First-principles data

Co2Pt4Ni3 [C2/m]; MACE-MPA-0 (machine-learned potential); bulk modulus: 220 GPa